Ir5Pt (space group Cmmm) (+2% biaxial strain in the (001) plane) was studied in DFT-r2SCAN, where its volume per atom equals 14.7 Å³ per atom.
Within DFT-HSE06, Ga7As4Sb3 (space group R3m) (4 GPa) is found to have a volume per atom of 24.1 Å³ per atom.